First-principles data

Ni(B) in copper(I) tetracyanoborate in No. 215 (site fraction 1/4) was studied in optB88-vdW, where its computed widest band gap in the vicinity of the Fermi level equals 2.377 eV and its computed E_LUMO − E_HOMO equals 0.000 eV. The (110) surface of Nb3MoRu2 in P4/mmm (9.0 Å film) was studied in r2SCAN (remark: doubtful), where its mean density of states in a window of roughly ±0.2 eV centred on EF equals 0.803 states/eV per atom. Within HSE12s, Au8Sn in I4/mmm is found to have a mean atomic volume of 18.2 Å3/atom. Within optB88-vdW, V(Sn)⁰ (8-fold site) in Pt3Sn2 in No. 63 (in the platinum-rich limit, using a cell of 30 atoms) (remark: doubtful: it includes the strain energy of another functional's geometry) is found to have an E_f of 1.20 eV. Sc2Au3Ag in No. 99 was studied in HSE06, where its computed band-gap energy equals 0.00 eV. A (100)-oriented surface of CaScSb in No. 139 (slab thickness = 8.9 Å) was studied in r2SCAN, where its average nearest-neighbour interatomic distance equals 3.085 angstrom, its distance between the top and bottom atomic planes of the slab equals 6.975 angstrom and its closest atom–atom distance equals 3.006 angstrom. Within PBEsol, a (11-20)-oriented surface of CsGeSbBr6 in No. 149 (slab thickness = 3.6 Å) is found to have an E_surf of 0.15 J/m^2. Within r2SCAN, a (110)-oriented surface of Ag2CuIn4 in No. 12 (slab thickness = 8.1 Å) is found to have an electron work function of 4.07 eV.